With r²SCAN, we obtain for an O atom (bonded to 2 In, 1 Ga and 1 Zn; 3.21 Å from the defect) at an O vacancy (charge 0; the missing O was bonded to 1 In, 1 Ga and 2 Zn; nearest metals In at 1.9 Å, Zn at 2.0 Å, Zn at 2.2 Å, Ga at 2.3 Å and Zn at 3.6 Å) in underdense amorphous InGaZnO<sub>4</sub> of density 5.53 g/cm³ (remark: such values missed their lab check; a learned potential made the glass) a C_Q (e²qQ/h) of ¹⁷O of 4.49 MHz and a quadrupole asymmetry parameter η of 0.55.
With LAK on r2SCAN geometries, we obtain for an O atom (bonded to 1 In, 1 Ga and 1 Zn at 1.82 to 2.12 Å) in a-InGaZnO (In:Ga:Zn = 1:2:1) (quenched, defect-free, sample ID 1) (remark: such values missed their lab check; a learned potential made the glass) a C_Q (e²qQ/h) of ¹⁷O of 4.30 MHz.
With HSE06 on r2SCAN geometries, we obtain for an O atom (bonded to 4 Zn; 2.79 Å from the defect) at an O vacancy holding one H (charge -1; as H on metal; the missing O was bonded to 4 Zn; nearest metals Zn at 1.8 Å, Zn at 1.9 Å, Zn at 2.2 Å, Zn at 2.8 Å and Zn at 3.4 Å) in indium zinc oxide (amorphous, 1 In per 5 Zn) (remark: such values missed their lab check; a learned potential made the glass; it may ionize in a larger cell; metals trap two of the electrons, and in HSE06 such forms are almost never as stable as charge +1) a C_Q (e²qQ/h) of ¹⁷O of -1.87 MHz.
With LAK on r2SCAN geometries, we obtain for an O atom (bonded to 2 In and 2 Zn; 3.18 Å from the defect) at an O vacancy holding two H (charge 0; as two H on metals; the missing O was bonded to 2 In and 2 Zn; nearest metals Zn at 2.0 Å, In at 2.1 Å, In at 2.2 Å, Zn at 2.5 Å and Zn at 3.4 Å) in a-InGaZnO (In:Ga:Zn = 2:1:1) (remark: such values missed their lab check; a learned potential made the glass) a C_Q (e²qQ/h) of ¹⁷O of -3.48 MHz.
With HSE06 on r2SCAN geometries, we obtain for an O atom (bonded to 3 Ga; to 3 Ga and 1 Zn without the defect; 3.98 Å from the defect) at an O vacancy holding one H (charge -1; as H on metal; the missing O was bonded to 3 Ga; nearest metals Ga at 1.8 Å, Ga at 2.0 Å, Ga at 2.3 Å, In at 2.8 Å and Ga at 2.9 Å) in amorphous In-Ga-Zn oxide (In:Ga:Zn = 1:4:1) (remark: such values missed their lab check; a learned potential made the glass; metals trap two of the electrons, and in HSE06 such forms are almost never as stable as charge +1; includes a lasting rearrangement of the glass) a C_Q (e²qQ/h) of ¹⁷O of 3.36 MHz.
With LAK on r2SCAN geometries, we obtain for an O atom (bonded to 3 In; 2.79 Å from the defect) at an O vacancy holding one H (charge +1; as H on metal; the missing O was bonded to 3 In; nearest metals In at 2.0 Å, In at 2.5 Å, Zn at 2.8 Å, In at 2.9 Å and In at 3.3 Å) in a-InGaZnO (In:Ga:Zn = 4:2:3) (remark: such values missed their lab check; a learned potential made the glass) a C_Q (e²qQ/h) of ¹⁷O of 5.23 MHz.
Calculations on an O atom (bonded to 2 In and 2 Zn; to 3 In and 1 Zn without the defect; 3.79 Å from the defect) at interstitial H (charge +1; as a hydroxyl; nearest metals Zn at 2.2 Å, Zn at 2.4 Å, Zn at 2.5 Å, In at 2.6 Å and In at 2.7 Å) in indium zinc oxide (amorphous, 1 In per 1 Zn) with HSE06 on r2SCAN geometries (remark: such values missed their lab check; a learned potential made the glass; includes a lasting rearrangement of the glass; the sign means little, as η is near 1) yield a C_Q (e²qQ/h) of ¹⁷O of -1.94 MHz.
Calculations on an O atom (bonded to 2 In, 1 Ga and 1 Zn; 2.89 Å from the defect) at interstitial H (charge -1; as H on metal; nearest metals Zn at 1.7 Å, In at 1.9 Å, In at 3.0 Å, In at 3.3 Å and Ga at 3.4 Å) in amorphous In-Ga-Zn oxide (In:Ga:Zn = 3:1:1) with r²SCAN (remark: such values missed their lab check; a learned potential made the glass; usually not the lowest form at this charge) yield a C_Q (e²qQ/h) of ¹⁷O of 3.10 MHz and a quadrupole asymmetry parameter η of 0.74.
With LAK on r2SCAN geometries, we obtain for an O atom (bonded to 2 In and 1 Ga; 3.78 Å from the defect) at interstitial H (charge +1; as a hydroxyl; nearest metals In at 2.7 Å, In at 2.7 Å, In at 2.8 Å, In at 3.0 Å and In at 3.1 Å) in amorphous In-Ga-Zn oxide (In:Ga:Zn = 4:1:1) (remark: such values missed their lab check; a learned potential made the glass; the structure isn't a minimum in HSE06; includes a lasting rearrangement of the glass) a C_Q (e²qQ/h) of ¹⁷O of 3.64 MHz.
Calculations on an O atom (bonded to 4 In; 2.63 Å from the defect) at interstitial H (charge -1; as H on metal; nearest metals In at 1.9 Å, In at 2.0 Å, In at 2.7 Å, In at 2.9 Å and In at 3.4 Å) in indium zinc oxide (amorphous, 5 In per 1 Zn) with LAK on r2SCAN geometries (remark: such values missed their lab check; a learned potential made the glass; usually not the lowest form at this charge; includes a lasting rearrangement of the glass) yield a C_Q (e²qQ/h) of ¹⁷O of 2.76 MHz.
With LAK on r2SCAN geometries, we obtain for an O atom (bonded to 1 Ga and 3 Zn; 3.39 Å from the defect) at interstitial H (charge -1; as H on metal; nearest metals Zn at 1.6 Å, Ga at 2.6 Å, Zn at 2.6 Å, Zn at 3.0 Å and Ga at 3.1 Å) in gallium zinc oxide (amorphous, 1 Ga per 1 Zn) (remark: such values missed their lab check; a learned potential made the glass; usually not the lowest form at this charge; the sign means little, as η is near 1) a C_Q (e²qQ/h) of ¹⁷O of 2.20 MHz.
Calculations on an O atom (bonded to 1 In and 3 Ga; 3.48 Å from the defect) at interstitial H (charge -1; as a hydroxyl; nearest metals Ga at 2.5 Å, In at 2.6 Å, Ga at 2.7 Å, Ga at 3.0 Å and Ga at 3.1 Å) in amorphous In-Ga oxide (In:Ga = 1:5) with LAK on r2SCAN geometries (remark: such values missed their lab check; a learned potential made the glass; metals trap two of the electrons, and in HSE06 such forms are almost never as stable as charge +1) yield a C_Q (e²qQ/h) of ¹⁷O of -2.59 MHz.
With LAK on r2SCAN geometries, we obtain for an O atom (bonded to 3 In and 1 Ga at 1.90 to 2.62 Å) in amorphous In-Ga-Zn oxide (In:Ga:Zn = 2:3:1) (defect-free, quenched sample 2) (remark: such values missed their lab check; a learned potential made the glass) a C_Q (e²qQ/h) of ¹⁷O of 4.02 MHz.
With HSE06 on r2SCAN geometries, we obtain for an O atom (bonded to 2 In and 1 Ga; 2.89 Å from the defect) at interstitial H (charge +1; as a hydroxyl; nearest metals In at 2.7 Å, In at 2.8 Å, In at 2.8 Å, Ga at 3.0 Å and In at 3.2 Å) in indium gallium oxide (amorphous, 3 In per 1 Ga) (remark: such values missed their lab check; a learned potential made the glass; includes a lasting rearrangement of the glass) a C_Q (e²qQ/h) of ¹⁷O of 6.15 MHz.
Calculations on an O atom (bonded to 2 In and 1 Zn at 2.05 to 2.20 Å) in a-InGaZnO (In:Ga:Zn = 3:1:2) (quenched, defect-free, sample ID 2) with HSE06 on r2SCAN geometries (remark: such values missed their lab check; a learned potential made the glass) yield a C_Q (e²qQ/h) of ¹⁷O of 3.44 MHz.
Calculations on an O atom (bonded to 1 In and 2 Ga; to 2 In and 2 Ga without the defect; 3.44 Å from the defect) at interstitial H (charge -1; as a hydroxyl; nearest metals Ga at 2.3 Å, In at 2.7 Å, Ga at 2.9 Å, In at 2.9 Å and Ga at 2.9 Å) in a-InGaZnO (In:Ga:Zn = 2:2:1) with r²SCAN (remark: such values missed their lab check; a learned potential made the glass; metals trap two of the electrons, and in HSE06 such forms are almost never as stable as charge +1) yield a C_Q (e²qQ/h) of ¹⁷O of -3.65 MHz and a quadrupole asymmetry parameter η of 0.88.
With r²SCAN, we obtain for an O atom (bonded to 1 Ga and 3 Zn at 1.90 to 2.09 Å) in a-InGaZnO (In:Ga:Zn = 1:1:2) (quenched, defect-free, sample ID 3) (remark: such values missed their lab check; a learned potential made the glass) a C_Q (e²qQ/h) of ¹⁷O of -4.19 MHz and a quadrupole asymmetry parameter η of 0.22.
With HSE06 on r2SCAN geometries, we obtain for an O atom (bonded to 1 In, 1 Ga and 2 Zn; to 1 In and 3 Zn without the defect; 2.70 Å from the defect) at an O vacancy (charge +2; the missing O was bonded to 1 In, 1 Ga and 2 Zn; nearest metals Ga at 2.0 Å, Zn at 2.1 Å, Zn at 2.6 Å, In at 2.7 Å and Zn at 3.2 Å) in a-InGaZnO (In:Ga:Zn = 1:1:4) (remark: such values missed their lab check; a learned potential made the glass; includes a lasting rearrangement of the glass) a C_Q (e²qQ/h) of ¹⁷O of 3.60 MHz.
With HSE06 on r2SCAN geometries, we obtain for an O atom (bonded to 1 In, 1 Ga and 1 Zn; 2.56 Å from the defect) at an O vacancy (charge +2; the missing O was bonded to 2 In and 1 Zn; nearest metals In at 2.1 Å, In at 2.4 Å, Zn at 2.7 Å, Ga at 3.1 Å and Zn at 3.4 Å) in amorphous In-Ga-Zn oxide (In:Ga:Zn = 2:1:2) (remark: such values missed their lab check; a learned potential made the glass; the sign means little, as η is near 1) a C_Q (e²qQ/h) of ¹⁷O of -5.60 MHz.
With LAK on r2SCAN geometries, we obtain for an O atom (bonded to 2 Ga and 1 Zn; 3.98 Å from the defect) at interstitial H (charge +1; as a hydroxyl; nearest metals Zn at 2.3 Å, Ga at 2.4 Å, Zn at 2.6 Å, Zn at 2.8 Å and Ga at 3.1 Å) in gallium zinc oxide (amorphous, 2 Ga per 1 Zn) (remark: such values missed their lab check; a learned potential made the glass) a C_Q (e²qQ/h) of ¹⁷O of 5.03 MHz.
Calculations on an O atom (bonded to 1 Ga and 3 Zn at 1.88 to 2.19 Å) in amorphous In-Ga-Zn oxide (In:Ga:Zn = 1:3:6) (defect-free, quenched sample 3) with LAK on r2SCAN geometries (remark: such values missed their lab check; a learned potential made the glass) yield a C_Q (e²qQ/h) of ¹⁷O of 2.34 MHz.